First-principles data

r2SCAN+rVV10 gives Cu₁₆Cd₇Sn₈WTe₁₆S₁₆(110) surface in Cm, #8 a surface energy of 0.48 J/m².

r2SCAN gives Ca₄Al₆O₁₂S(321) surface in I4̄3m, #217 (remark: may be polar) a surface energy of 1.44 J/m².

r2SCAN predicts that Sm₄PdO₇(100) surface in P1̄, #2 has a surface energy of 0.97 J/m².

r2SCAN+rVV10 gives Sr₂Al₂O₅(310) surface in Ima2, #46 a surface energy of 1.41 J/m².

r2SCAN gives the (111) surface of Rh17S15 in Pm-3m a surface energy of 1.36 J/m².

r2SCAN gives BaAu₃Bi₃(101̄0) surface in P6₃/m, #176 a surface energy of 0.40 J/m².

r2SCAN gives PaOs(010) surface in Cmcm, #63 a surface energy of 1.36 J/m².

r2SCAN gives Mg₈Be₇SnTe₁₆(105) surface in I4̄, #82 (remark: may be polar) a surface energy of 0.46 J/m².

r2SCAN predicts that TmTi₂Pd₉(100) surface in P4/mmm, #123 has a surface energy of 2.00 J/m².

r2SCAN gives Sc₄CN(101) surface in C2/m, #12 a surface energy of 1.28 J/m².

r2SCAN gives the (111) surface of YTh3N in Pm-3m a surface energy of 1.09 J/m².

r2SCAN gives KPt₃Ga₂(112̄1) surface in P6/mmm, #191 a surface energy of 1.06 J/m².